Calculated properties

## amorphous HfO<sub>2</sub> surface with an OH density of 6.7 nm⁻², reaction O-[C6H11]* + Hf(NMe2)4 → O-Hf(NMe2)3* + [C6H11]NMe2 (Hf(NMe2)4 = tetrakis(dimethylamido)hafnium) at a full inhibitor layer of 3-hexyne (bound by hexyne + H* → C6H11*; 2.5 per nm²), less one molecule per cell,, 1.19 nm² slab cell, gas phase at 10 Pa
transition-state theory on r2SCAN+rVV10 results
remark: not checked against measurements; an unconfirmed saddle; one patch of a glass that a learned potential made; with estimated vibrations
log10 of the forward prefactor in s⁻¹ at 250 °C, with the adsorbed state as the initial state: 8.1
log10 of the surface reaction rate constant relative to the adsorbed state, k in s⁻¹, T = 250 °C: -2.4

## gas-phase EI fragmentation C<sub>4</sub>H<sub>2</sub> + e⁻ → [C<sub>2</sub>H]⁺ + C<sub>2</sub>H + 2e⁻, parent molecule: butadiyne
ωB97M-V//ωB97X-D3(BJ) results
thermochemical threshold E<sub>th</sub>(0 K): 18.65 eV